{"formula": "beryllium yttrium tantalum silicide (Be2YTaSi2)", "sg": "P-3m1, no. 164", "case": "neutral Be self-interstitial, cell size N_atoms = 24", "xc": "GGA-PBEsol", "largest host-atom relaxation distance [angstrom]": 0.493}
{"formula": "lithium silver chloride (Li2AgCl3)", "sg": "Immm, no. 71", "case": "neutral Cl self-interstitial, cell size N_atoms = 30", "xc": "GGA-PBEsol", "largest host-atom relaxation distance [angstrom]": 1.159}
{"formula": "hexagonal Ta5Si3", "case": "neutral N in an interstitial position, cell size N_atoms = 32", "xc": "r²SCAN", "largest host-atom relaxation distance [angstrom]": 0.072}
{"formula": "In2BAs3", "sg": "P3m1, no. 156", "case": "neutral missing As atom (next to 1 B), +3% biaxial strain in the (0001) plane of the ordered structure, 24-atom supercell", "xc": "GGA-PBE", "largest host-atom relaxation distance [angstrom]": 0.522}